1. FeSbTe (space group P21/c), (100) surface: r2SCAN meta-GGA work function Φ 4.68 eV